We ran WC on SnPbGe2Si2 (P-1, triclinic) (remark: doubtful: it includes the strain energy of another functional's geometry) and found that its E_mix (ref. SnGeSi and PbGeSi, both C2/m) is 5.675 meV atom⁻¹.